Compound; System; Functional; Remark; Shortest hydrogen–copper distance, from the molecule to the surface [Å]; Height of the precursor Ru atom above the topmost heavy atom of the undisturbed layer [Å]; net Bader charge of the adsorbed molecule [e]
clean (111) surface of copper; "bis(ethylcyclopentadienyl)ruthenium adsorbed on a full inhibitor layer of hexafluoroacetylacetone (enol) (bound by Hhfac → C5HO2F6* + ½ H2; 2.7 per nm²), 1.48 nm² surface unit cell"; r²SCAN+rVV10; the inhibitors move aside, over an unknown barrier; 2.62; 2.3; 0.08